- Ge1 In1 Te1 (R$\bar{3}$m, #166): r2SCAN+rVV10 lowest mode Grüneisen parameter among Γ-point phonons above 50 cm⁻¹ 0.40, −∂ln ω/∂ln V of the highest-frequency phonon at Γ 0.40, Raman pressure coefficient ∂ω/∂p (highest-frequency Raman line) 3.71 cm⁻¹ per GPa, frequency shift per unit pressure of the highest Gamma-point phonon 3.71 cm⁻¹ per GPa, highest Γ-point phonon frequency without LO–TO splitting 255 1/cm, bulk modulus from hydrostatic compression 28 GPa
- Ca6 O8 Ti1 (Fm$\bar{3}$m, #225): r2SCAN, harmonic r2SCAN wavenumber of the lowest Γ-point optical phonon (negative when imaginary) 131 1/cm, r2SCAN wavenumber of the highest optical mode at Γ excluding the non-analytical term 587 1/cm, r2SCAN minimum phonon frequency ω$_{min}$ over cell-doubling modes (< 0 if imaginary) 111 1/cm, softest unstable phonon frequency calculated with the r2SCAN functional (negative, or 0 if there is none) 0 1/cm, highest frequency in the r²SCAN phonon dispersion 614 1/cm, ⟨ω$_{ph}$⟩ (r2SCAN) 321 1/cm
- Fe2 Li6 O7 (P$\bar{1}$, #2): r2SCAN+U largest site-resolved magnetic moment 3.17 Bohr magnetons, volume magnetization μ$_{0M}$ 0.00 T, energy of the lowest non-ferromagnetic order relative to the ferromagnetic state -139 meV per magnetic atom
- Sc4In2O9 (P-3c1): Boltzmann equation in r2SCAN+rVV10 relative coherence contribution to the lattice thermal conductivity at 300 K (BTE, r2SCAN) 5.59 %, κ$_{L}$,max/κ$_{L}$,min (r2SCAN+vdW, 300 K) 1.06, smallest principal value of the lattice thermal conductivity tensor at 300 K from r²SCAN with van der Waals interactions 10.14 W/(m·K), mean phonon Γ/ω (r2SCAN+vdW, 300 K) 1.5 %, orientation-averaged phonon thermal conductivity at 300 K from r²SCAN Boltzmann transport calculations 10.32 W/(m·K)
- Ag1 Al2 Sc1 (P4/mmm, #123): phonons alone in r2SCAN, at 300 K electron MFP at 300 K from r²SCAN 12.3 nm
- Bi1 In3 Te2 (01$\bar{1}$3) (P$\bar{3}$m1, #164): r2SCAN+rVV10 surface formation energy 0.48 J/m²
- LiLa3Ti2O9 (P21/c): r2SCANh cell volume per atom 12.1 Å^3/atom
- Be1 Hg1 Te2 (I$\bar{4}$2d, #122): r²SCAN cell volume per atom 28.2 Å^3/atom
- Sc4 Si1 Te3 (P2/c, #13): r2SCAN+rVV10, harmonic square root of the one-axis MSD of tellurium atoms at 298 K from vdW-corrected r²SCAN 0.0876 angstrom
- F1 Nb1 O4 Zr1 (P222$_{1}$, #17): HSE06 magnetic moment per atom 0.00 Bohr magnetons per atom
- MgZn4Se5 (P3m1): HSE06 computed E$_{gap}$ 2.45 eV
- Cd2 Rh1 Sr1 (Cmcm, #63): r²SCAN cell volume per atom 23.7 Å^3/atom
- Ca2Hf7O16 (R-3): HSE06 phonon thermal conductivity along a at 300 K from the BTE with HSE06 force constants 4.50 W/(m·K), HSE06-BTE κ$_{l}$ ∥ b at 300 K 4.50 W/(m·K), c-axis κ$_{l}$ at T = 300 K obtained by solving the BTE at the HSE06 level 4.27 W/(m·K), phonon mean free path at 50% cumulative lattice thermal conductivity at 300 K (BTE, HSE06) 37.1 nm, isotopically pure mean κ$_{L}$ at 300 K (HSE06, BTE) 4.43 W/(m·K), relative contribution of four-phonon processes to the scattering of heat-carrying modes at 300 K, from the Boltzmann transport equation with HSE06 4.6 %
- ZnC2O4 (P21/c): r²SCAN magnetic moment per atom 0.00 Bohr magnetons per atom
- S1 Sc5 Se4 (I4/m, #87): r²SCAN computed E$_{gap}$ 0.00 eV
- hexagonal antiperovskite Ba$_{3}$SbN: rev-vdW-DF2 magnetic moment per atom 0.00 Bohr magnetons per atom
- Al2 Bi1 Nd1 O6 (Imm2, #44): G0W0 from r2SCAN (remark: 4f levels left out) computed E$_{g}$^dir (G0W0, no excitonic effects) 4.98 eV
- Fe10GaB3 (Fm-3m): r²SCAN ρ$_{calc}$ 7.31 g/cm³, E$_{hull}$ (compound itself excluded from the hull) 103 meV per atom, cohesive energy E$_{c}$ 4.95 eV atom⁻¹, DOS(E$_{F}$) 0.41 per eV per atom
- Nb6 Si5 (Ibam, #72): r²SCAN computed E$_{gap}$ 0.00 eV
- Ca8 Ni1 (100) (Fm$\bar{3}$m, #225), no spin: r²SCAN surface formation energy 0.52 J/m²
- SiAsN3 (P21): r²SCAN modulus of rigidity 90 GPa, Young's modulus E 215 GPa
- Cs3 K1 S4 (Immm, #71): HSE06 computed direct gap E$_{g}$^dir 2.57 eV
- Co1 Ga1 Mn1 V1 (P$\bar{4}$3m, #215): r²SCAN formation energy from the elements -0.26 eV atom⁻¹
- ThAsSe (P4/nmm): r2SCAN+rVV10 ρ$_{calc}$ 8.85 g/cm³, E$_{hull}$ (compound itself excluded from the hull) 7 meV per atom, cohesive energy E$_{c}$ 5.70 eV atom⁻¹, DOS(E$_{F}$) 0.33 per eV per atom